compound, symmetry, system, functional, remark, result
Aurivillius-phase strontium bismuth tantalate, "Cmc2_1, #36", "Mg_{Bi}, using elemental reference phases for the atomic chemical potentials", HSE06 hybrid DFT, not checked against measurements, formation energy for EF in the middle of the band gap -2.02 eV; defect charge state q (EF at midgap) -1 e; defect formation energy of the +1 charge state for EF at the valence band edge -2.32 eV; defect formation energy of the -1 charge state for EF at the valence band edge -0.14 eV
tetragonal gallium aluminum antimonide GaAlSb2, "P-4m2, #115", "Sc_{Al}, atomically ordered alloy, each species in equilibrium with its pure elemental phase", r2SCAN+rVV10 with HSE06 band edges, not checked against measurements, formation energy for EF in the middle of the band gap -0.17 eV; defect charge state q (EF at midgap) 0.00 e
2H-molybdenum diselenide, -, "Gd_{Mo}, using elemental reference phases for the atomic chemical potentials", HSE06 hybrid DFT, a hybrid suits this metal reservoir poorly; the guest's 4f shell is frozen; not checked against measurements, formation energy for EF in the middle of the band gap 0.14 eV; defect charge state q (EF at midgap) -1 e; defect formation energy of the 0 charge state for EF at the valence band edge 0.56 eV; defect formation energy of the -1 charge state for EF at the valence band edge 0.85 eV; defect formation energy of the -2 charge state for EF at the valence band edge 1.60 eV; defect formation energy of the -3 charge state for EF at the valence band edge 2.94 eV
galena (lead sulfide), -, "Pd_{Pb}, using elemental reference phases for the atomic chemical potentials", rev-vdW-DF2 with HSE06 band edges, not checked against measurements, formation energy for EF in the middle of the band gap 1.49 eV; defect charge state q (EF at midgap) -2 e
monoclinic Al7BN8, "Cm, #8", "Ir_{B}, ordered alloy, under the most favorable growth conditions for the defect, Δμ_Ir = 0 eV and Δμ_B = -1.72 eV relative to the elemental phases", r2SCAN with HSE06 band edges, the host itself is unstable; the chemical potentials are unsure; not converged with the cell's size; not checked against measurements, formation energy for EF in the middle of the band gap 2.67 eV
cubic gallium aluminum phosphide GaAl3P4, "P-43m, #215", "Si_{P}, atomically ordered alloy, each species in equilibrium with its pure elemental phase", HSE06 hybrid DFT, not checked against measurements, formation energy for EF in the middle of the band gap 2.40 eV; defect charge state q (EF at midgap) -1 e; defect formation energy of the +1 charge state for EF at the valence band edge 2.74 eV; defect formation energy of the 0 charge state for EF at the valence band edge 2.91 eV; defect formation energy of the -1 charge state for EF at the valence band edge 3.56 eV
monoclinic indium aluminum nitride InAl7N8, "Cm, #8", "Pt_{Al}, alloy with ordered site occupancy, 2a crystallographic site with 4 adjacent nitrogen atoms, 1.91 Å away on average, μi set to the energy per atom of each pure element", HSE06 hybrid DFT, a hybrid suits this metal reservoir poorly; not checked against measurements, formation energy for EF in the middle of the band gap 7.31 eV; defect charge state q (EF at midgap) 0.00 e; defect formation energy of the +2 charge state for EF at the valence band edge 5.60 eV; defect formation energy of the +1 charge state for EF at the valence band edge 5.99 eV; defect formation energy of the 0 charge state for EF at the valence band edge 7.31 eV; defect formation energy of the -1 charge state for EF at the valence band edge 9.74 eV
cubic Zn4SeS3, "P-43m, #215", "H_{Se}, atomically ordered alloy, each species in equilibrium with its pure elemental phase", r2SCAN with HSE06 band edges, not checked against measurements, formation energy for EF in the middle of the band gap 3.07 eV; defect charge state q (EF at midgap) 1 e
CdI2-type hafnium disulfide, -, "Bi_{S}, dopant-favourable growth limit, (Δμ_Bi, Δμ_S) = (0, -1.85) eV with respect to the elements", r2SCAN+rVV10 with HSE06 band edges, not checked against measurements, formation energy for EF in the middle of the band gap 1.69 eV
luzonite-type Ga3AlAs4, -, "Cl_{As}, atomically ordered alloy, each species in equilibrium with its pure elemental phase", rev-vdW-DF2 with HSE06 band edges, not checked against measurements, formation energy for EF in the middle of the band gap 0.68 eV; defect charge state q (EF at midgap) 2 e
tetragonal magnesium zinc selenide MgZnSe2, "P-4m2, #115", "Si_{Mg}, atomically ordered alloy, each species in equilibrium with its pure elemental phase", r2SCAN+rVV10 with HSE06 band edges, not checked against measurements, formation energy for EF in the middle of the band gap 3.19 eV; defect charge state q (EF at midgap) 2 e
triclinic Ge4Se3S, "P-1, #2", "Pt_{Ge}, ordered alloy, Wyckoff site 2i with 1 S and 2 Se neighbors at an average distance of 2.53 Å, chemical potentials of the pure elements", r2SCAN+rVV10 with HSE06 band edges, not checked against measurements, formation energy for EF in the middle of the band gap 0.76 eV; defect charge state q (EF at midgap) -2 e
bixbyite dysprosium oxide, -, "H_{i}, using elemental reference phases for the atomic chemical potentials", r2SCAN with HSE06 band edges, a lower state may be missing; the guest's 4f shell is frozen; not checked against measurements, formation energy for EF in the middle of the band gap 0.02 eV
MgAl2O4 spinel, Fd-3m, "interstitial Pt, with the pure elements as reservoirs", HSE06 hybrid DFT, a lower state may be missing; a hybrid suits this metal reservoir poorly; not checked against measurements, formation energy for EF in the middle of the band gap 8.07 eV; defect charge state q (EF at midgap) 0.00 e; defect formation energy of the +2 charge state for EF at the valence band edge 1.56 eV; defect formation energy of the +1 charge state for EF at the valence band edge 4.63 eV; defect formation energy of the 0 charge state for EF at the valence band edge 8.07 eV